First-principles data

formula; case; method; remark; result
the aqueous cleavage of the Si-O bond of Si(OH)3-OGa(OH)2(H2O) (a cluster model of a silicate of Ga) by acid hydrolysis with H3O⁺; 3 further explicit waters, etchant at 1 mol/L, associative path; ωB97M-V/C-PCM//B3LYP-D4; "this method missed its lab check; the metal has fewer neighbors than in many solids, so may react far more easily than its film; the metal may hold too few waters; forms with a further bridge, which can be much lower, were left out"; "Δ‡G at 25 °C (greatest increase from the reactants or any preceding local minimum) 62.2 kJ mol⁻¹; log10(k_Eyring/s⁻¹) per bond at 25 °C with 1 mol/L etchant 1.9"
the aqueous cleavage of the Si-O bond of Si(OSiH3)2F-OSiH3 (a cluster model of SiO2) by water (helped by F⁻); 3 further explicit waters, etchant at 1 mol/L, associative path; ωB97M-V/SMD//B3LYP-D4; this method missed its lab check; "Δ‡G at 25 °C (greatest increase from the reactants or any preceding local minimum) 48.0 kJ mol⁻¹; log10(k_Eyring/s⁻¹) per bond at 25 °C with 1 mol/L etchant 4.4; dilute-limit log k at 25 °C (k = second-order Eyring rate constant per bond in M⁻¹ s⁻¹) 4.4"
wet-etch step in which aqueous OH⁻ breaks the Si-H bond of the silicon model cluster Si(SiH3)F2-H; explicit solvation by 3 further H2O, 1 mol dm⁻³ etchant, associative mechanism as an alternative to the lowest route found; r2SCAN-D4/SMD//B3LYP-D4; "this method missed its lab check; rough, as a constrained structure stands in for a saddle"; Δ‡G at 25 °C (greatest increase from the reactants or any preceding local minimum) 50.2 kJ mol⁻¹
Si-N cleavage reaction in silicon nitride wet etching by aqueous HF2⁻ (model cluster Si(NH2)(OH)2-NHSiH3); plus 3 explicit H2O, etchant conc. 1 M, proceeding associatively; PBE0-D3(BJ)/SMD//B3LYP-D4; "this method missed its lab check; probably overstates the barrier, as another protonated group would leave first; ωB97M-V's Si-N barriers are far below those from measured etch rates"; "Δ‡G at 25 °C (greatest increase from the reactants or any preceding local minimum) 53.6 kJ mol⁻¹; log10(k_Eyring/s⁻¹) per bond at 25 °C with 1 mol/L etchant 3.4"
Si–O bond scission by H3PO4(aq) at Si(OH)2-O in the Si(OH)2O(SiH2O)2 ring model of strained SiO2; plus 3 explicit H2O, etchant conc. 1 M, proceeding associatively; ωB97M-V/C-PCM//B3LYP-D4; this method missed its lab check; "Δ‡G at 25 °C (greatest increase from the reactants or any preceding local minimum) 81.7 kJ mol⁻¹; log10(k_Eyring/s⁻¹) per bond at 25 °C with 1 mol/L etchant -1.5"
aqueous oxidation of the Si-H bond of Si(NH2)3-H (a cluster model of hydrogen-rich nitride or polysilazane) by peracetic acid; microsolvated by 3 additional H2O, c(etchant) = 1 mol/L, oxidation in multiple steps; PBE0-D3(BJ)/SMD//B3LYP-D4; "this method missed its lab check; probably overstates the barrier, as another protonated group would leave first"; "Δ‡G at 25 °C (greatest increase from the reactants or any preceding local minimum) 36.6 kJ mol⁻¹; log10(k_Eyring/s⁻¹) per bond at 25 °C with 1 mol/L etchant 6.4"
breaking of the Zr-O bond by HF(aq) in zirconium silicate modeled as the cluster Zr(OH)3-OSi(OH)3; 3 added explicit waters, c(etchant) = 1 mol/L, via initial addition of the new group to the metal; ωB97M-V/C-PCM//B3LYP-D4; "this method missed its lab check; the metal has fewer neighbors than in many solids, so may react far more easily than its film; the metal may hold too few waters; ωB97M-V's barriers on metals are below measured ones; forms with a further bridge, which can be much lower, were left out"; "Δ‡G at 25 °C (greatest increase from the reactants or any preceding local minimum) 74.9 kJ mol⁻¹; log10(k_Eyring/s⁻¹) per bond at 25 °C with 1 mol/L etchant -0.3"
oxidation of the Ge-Si bond in the SiGe cluster model Ge(OH)2F-SiH3 by aqueous peracetic acid; microsolvated by 3 additional H2O, c(etchant) = 1 mol/L, oxidation in multiple steps; PBE0-D3(BJ)/SMD//B3LYP-D4; "this method missed its lab check; a lower path may exist; ωB97M-V's barriers for Ge and SiGe are far above those from measured etch rates"; "Δ‡G at 25 °C (greatest increase from the reactants or any preceding local minimum) 72.4 kJ mol⁻¹; log10(k_Eyring/s⁻¹) per bond at 25 °C with 1 mol/L etchant 0.1"
aqueous cleavage of the Si-Si bond of Si(OSiH3)2(SiH3)-SiH3 (a cluster model of silicon under its native oxide) by HF; plus 3 explicit H2O, etchant conc. 1 M, proceeding associatively; LC-ωPBE-D3(BJ)/SMD//B3LYP-D4; this method missed its lab check; "Δ‡G at 25 °C (greatest increase from the reactants or any preceding local minimum) 91.1 kJ mol⁻¹; log10(k_Eyring/s⁻¹) per bond at 25 °C with 1 mol/L etchant -3.2"
aqueous-phase scission of the germanium–tin bond in GeF3-SnH3 (a molecular model for GeSn) by the F⁻ ion; plus 3 explicit H2O, etchant conc. 1 M, proceeding associatively; PBE0-D3(BJ)/SMD//B3LYP-D4; this method missed its lab check; "Δ‡G at 25 °C (greatest increase from the reactants or any preceding local minimum) 115.7 kJ mol⁻¹; log10(k_Eyring/s⁻¹) per bond at 25 °C with 1 mol/L etchant -7.5"
aqueous In(OH)2(H2O)-NH2 + H3PO4 reaction (In–N cleavage, InN cluster model); 3 added explicit waters, c(etchant) = 1 mol/L, via initial addition of the new group to the metal; LC-ωPBE-D3(BJ)/SMD//B3LYP-D4; "this method missed its lab check; the metal has fewer neighbors than in many solids, so may react far more easily than its film; the metal may hold too few waters; ωB97M-V's barriers on metals are below measured ones"; "Δ‡G at 25 °C (greatest increase from the reactants or any preceding local minimum) 63.8 kJ mol⁻¹; log10(k_Eyring/s⁻¹) per bond at 25 °C with 1 mol/L etchant 1.6"
Si–Si bond cleavage by water in the Si cluster model SiH2(OH)-Si(SiH3)3 in the aqueous phase; adduct-free direct route in pure H₂O, 3 explicit waters in addition to the reactants; ωB97M-V/C-PCM//B3LYP-D4; this method missed its lab check; "Δ‡G at 25 °C (greatest increase from the reactants or any preceding local minimum) 84.9 kJ mol⁻¹; lg(k/s⁻¹) per bond from Eyring theory in pure H2O at 25 °C -2.1"
Ge-Ge bond breaking by HF in aqueous germanium etching (cluster model GeH(GeH3)2-GeH3); direct reaction in 1 M etchant without forming an adduct, 3 extra explicit solvent waters; r2SCAN-D4/SMD//B3LYP-D4; "this method missed its lab check; ωB97M-V's barriers for Ge and SiGe are far above those from measured etch rates"; "Δ‡G at 25 °C (greatest increase from the reactants or any preceding local minimum) 161.4 kJ mol⁻¹; log10(k_Eyring/s⁻¹) per bond at 25 °C with 1 mol/L etchant -15.5"
HF2⁻-induced splitting of SiF3-OSi(OH)3 (SiO2 model cluster) at its Si–O bond under aqueous conditions; explicit solvation by 3 further H2O, 1 mol dm⁻³ etchant, associative mechanism as an alternative to the lowest route found; r2SCAN-D4/SMD//B3LYP-D4; this method missed its lab check; Δ‡G at 25 °C (greatest increase from the reactants or any preceding local minimum) 28.3 kJ mol⁻¹
the aqueous cleavage of the Si-C bond of Si(OH)3-CH2SiH3 (a cluster model of SiC or SiCO) by water; no further explicit waters, etchant at 1 mol/L, direct path with no adduct; ωB97M-V/SMD//B3LYP-D4; this method missed its lab check; "Δ‡G at 25 °C (greatest increase from the reactants or any preceding local minimum) 205.9 kJ mol⁻¹; lg(k/s⁻¹) per bond from Eyring theory in pure H2O at 25 °C -23.3"
acid-hydrolytic rupture of the Si–N linkage of Si(NH2)2(OH)-N(SiH3)2 (a molecular model of silicon nitride) by H3O⁺ in aqueous media; explicit solvation by 3 further H2O, 1 mol dm⁻³ etchant, associative mechanism as an alternative to the lowest route found; PBE0-D3(BJ)/SMD//B3LYP-D4; "this method missed its lab check; ωB97M-V's Si-N barriers are far below those from measured etch rates"; Δ‡G at 25 °C (greatest increase from the reactants or any preceding local minimum) 76.4 kJ mol⁻¹
aqueous cleavage of the Si-F bond of Si(OSiH3)3-F (a cluster model of fluorinated SiO2) by H3PO4; plus 3 explicit H2O, etchant conc. 1 M, proceeding associatively; ωB97M-V/SMD//B3LYP-D4; this method missed its lab check; "Δ‡G at 25 °C (greatest increase from the reactants or any preceding local minimum) 73.0 kJ mol⁻¹; log10(k_Eyring/s⁻¹) per bond at 25 °C with 1 mol/L etchant 0.0; dilute-limit log k at 25 °C (k = second-order Eyring rate constant per bond in M⁻¹ s⁻¹) 0.0"
aqueous cleavage of the Si-O bond of Si(OSi(OH)3)F2-OSi(OH)3 (a cluster model of SiO2) by water; associative mechanism in pure water, 3 extra explicit H2O, alternative to the lowest-energy path found; ωB97M-V/SMD//B3LYP-D4; this method missed its lab check; Δ‡G at 25 °C (greatest increase from the reactants or any preceding local minimum) 39.2 kJ mol⁻¹
aqueous cleavage of the Si-N bond of Si(OPO(OH)2)(OH)2-NHSiH3 (a cluster model of nitride in phosphoric acid) by HF2⁻; plus 3 explicit H2O, etchant conc. 1 M, proceeding associatively; r2SCAN-D4/SMD//B3LYP-D4; "this method missed its lab check; ωB97M-V's Si-N barriers are far below those from measured etch rates"; "Δ‡G at 25 °C (greatest increase from the reactants or any preceding local minimum) 28.4 kJ mol⁻¹; log10(k_Eyring/s⁻¹) per bond at 25 °C with 1 mol/L etchant 7.8"
aqueous Si–N cleavage of the Si(NHSiH3)F2-NHSiH3 cluster model of SiN_x with water as the reactant and H3PO4 as the promoter; plus 3 explicit H2O, etchant conc. 1 M, proceeding associatively; ωB97M-V/SMD//B3LYP-D4; "this method missed its lab check; ωB97M-V's Si-N barriers are far below those from measured etch rates"; "Δ‡G at 25 °C (greatest increase from the reactants or any preceding local minimum) 64.1 kJ mol⁻¹; log10(k_Eyring/s⁻¹) per bond at 25 °C with 1 mol/L etchant 1.6"
titanium silicate model compound Si(OH)3-OTi(OH)3 undergoing Si–O cleavage by HF combined with H3O⁺ in aqueous medium; 1 M pre-complexed etchant, +3 explicit H2O, associative route; ωB97M-V/SMD//B3LYP-D4; "this method missed its lab check; the metal has fewer neighbors than in many solids, so may react far more easily than its film; the metal may hold too few waters; forms with a further bridge, which can be much lower, were left out"; "Δ‡G at 25 °C (greatest increase from the reactants or any preceding local minimum) 43.0 kJ mol⁻¹; lg(k/s⁻¹) per bond from Eyring theory at 25 °C and c(preassociated etchant) = 1 mol/L 5.3"
aqueous oxidation of the Si-Si bond of Si(OSiH3)3-SiH3 (a cluster model of silicon under its native oxide) by HO2⁻; microsolvated by 3 additional H2O, c(etchant) = 1 mol/L, oxidation in multiple steps; ωB97M-V/SMD//B3LYP-D4; "this method missed its lab check; rough, as its top isn't a saddle"; "Δ‡G at 25 °C (greatest increase from the reactants or any preceding local minimum) 36.4 kJ mol⁻¹; log10(k_Eyring/s⁻¹) per bond at 25 °C with 1 mol/L etchant 6.4; dilute-limit log k at 25 °C (k = second-order Eyring rate constant per bond in M⁻¹ s⁻¹) 6.4"
the aqueous cleavage of the Sn-O bond of Sn(CH3)(OH)2-OSn(OH)2CH3 (a cluster model of a tin-oxo resist) by HF2⁻; 3 further explicit waters, etchant at 1 mol/L, a path on which the metal first binds the new group; r2SCAN-D4/SMD//B3LYP-D4; "this method missed its lab check; the metal has fewer neighbors than in many solids, so may react far more easily than its film; the metal may hold too few waters; ωB97M-V's barriers on metals are below measured ones; forms with a further bridge, which can be much lower, were left out"; "Δ‡G at 25 °C (greatest increase from the reactants or any preceding local minimum) 33.2 kJ mol⁻¹; log10(k_Eyring/s⁻¹) per bond at 25 °C with 1 mol/L etchant 7.0"
the aqueous cleavage of the Si-N bond of Si(NHSiH3)(NH2)2-NHSiH3 (a cluster model of silicon nitride) by HF; 3 further explicit waters, etchant at 1 mol/L, associative path; PBE0-D3(BJ)/SMD//B3LYP-D4; "this method missed its lab check; probably overstates the barrier, as another protonated group would leave first; ωB97M-V's Si-N barriers are far below those from measured etch rates"; "Δ‡G at 25 °C (greatest increase from the reactants or any preceding local minimum) 59.4 kJ mol⁻¹; log10(k_Eyring/s⁻¹) per bond at 25 °C with 1 mol/L etchant 2.4"